First-principles data

formula; system; theory; d_min(O_ads-Al_surf) [angstrom]
Al(111) with adsorbed OH and no other surface species or termination layer; molecular adsorption, coverage 0.91 nm⁻²; RPBE; 2.09